First-principles data

Q: What does rev-vdW-DF2 give for the band of the rock of BH2 bonded to Ge and Si (one mode per cell) at the reacting site after the step BH3(g) → BH2* + H* (at the two atoms of one dimer (bare Si and bare Ge)) on (2×1) Si(001) with H termination everywhere else (2.4 nm² supercell) (remark: the product may have lower forms)?
A: The harmonic wavenumber is 549 cm^-1.

Q: What does r²SCAN+rVV10 give for a gain peak (mostly the umbrella of CH3 bonded to Si) in the infrared difference spectrum (after less before, reacting groups only, field normal to the surface, 20 cm-1 line width) of the step O-H* + SiMe3(NMe2) → O-SiMe3* + HNMe2 on SiO₂ (amorphous, dried, strained and exposed Si sites, 1.4 free OH/nm²) (1.5 nm² supercell) (remark: such values missed their lab check in r2SCAN+rVV10; one small patch, and a learned potential made the glass; the product may have lower forms)?
A: The harmonic wavenumber is 1267 cm^-1.

Q: What does RPBE at r²SCAN's lattice give for the complex formed by a Hf vacancy and a substitutional Si impurity at the Hf site (V_Hf–Si_Hf) in m-hafnium dioxide (charge -4, C1 symmetry, local vibrational mode: the 3rd highest of 3, mainly a stretch of O-Si) (remark: its lab check passed, but had no case like this; may lie within the host's longitudinal optical band)?
A: The harmonic wavenumber is 839 cm^-1.

Q: What does DFT (r2SCAN) give for the complex formed by a H interstitial defect and a native C interstitial (Hᵢ–Cᵢ) in 4H-silicon carbide (4H polytype, charge 0, Cs symmetry, local vibrational mode: the 7th highest of 7, in a phonon gap) (remark: its lab check passed, but had no case like this)?
A: The harmonic wavenumber is 679 cm^-1, the harmonic LVM frequency ω after D-for-H substitution at the defect is 670 cm^-1 and the harmonic wavenumber ν̃ with the defect's carbon-12 atom replaced by carbon-13 is 670 cm^-1.

Task: estimate the PBEsol at r²SCAN's lattice result for the complex formed by a substitutional C impurity at the Si site and a substitutional C impurity at the N site (C_Si–C_N) in β-silicon nitride (#176) (charge +2, C1 but nearly Cs symmetry, local vibrational mode: the highest of 3, shared by the defect's C and C).
Answer: harmonic wavenumber 1334 cm^-1